First-principles data

When AgIn in R-3m is calculated with MACE-MPA-0 (machine-learned potential), the volume is 21.6 Å3/atom. We ran HSE03 on TiSiO4 (titanium orthosilicate) in Cmmm (cell parameters taken from GeSiO4) and found that its theoretical energy gap is 2.37 eV. We ran PBEsol on SnSi3O8 in Fmm2 (remark: doubtful) and found that its m_h* (harmonic average over directions) is 1.971 m_0. We ran PBEsol on rock-salt strontium sulfide in Fm-3m (+3.6% equibiaxial strain in (110), other strain components zero) and found that its strain energy per atom is 23.52 meV atom⁻¹ and its direction-averaged in-plane stress σ_ip (positive for tension) is 3.914 GPa. When Na2HgO2 in I4/mmm (+2.4% equibiaxial strain in (001), other strain components zero) is calculated with PBE (remark: without LO-TO splitting), the ω_max(Γ) is 595 1/cm. We ran PBE on Mo2SSe3 in P-3m1 and found that its theoretical direct gap E_g,dir is 0.841 eV. We ran SevenNet-l3i5 (machine-learned potential) on MnFeCo3Ni3 in P4mm (+2.25% (001) biaxial strain) and found that its volume is 11.1 Å3/atom. When Ba2FeTaO6 (barium iron tantalate) in P4/mmm is calculated with r²SCAN (remark: doubtful: it includes the strain energy of another functional's geometry), the E_form is -2.92 eV/atom.